DFT results

We ran DFT (r2SCAN) on a Zn atom (bonded to 4 O; 3.11 Å from the defect) at an O vacancy holding two H (charge +2; as one H on metal and a hydroxyl; the missing O was bonded to 2 In, 1 Ga and 1 Zn; nearest metals Ga at 1.9 Å, Zn at 2.1 Å, In at 2.3 Å, In at 2.5 Å and Zn at 3.3 Å) in amorphous InGaZnO<sub>4</sub> quenched at 3 K/ps (remark: such values missed their lab check; a learned potential made the glass) and found that its quadrupole coupling C_Q of ⁶⁷Zn is 21.0 MHz and its field-gradient asymmetry η is 0.40.